NbWS4 (Cm), sheet, 3 layers | PBE+D3(BJ) | work function φ: 5.9 eV